According to HSE06, RhCu intermetallic (R-3m) (on the lattice of PtCu) has a degree of spin polarisation around EF of -29.63 % and a largest local magnetic moment (spin contribution) of 0.618 Bohr magnetons.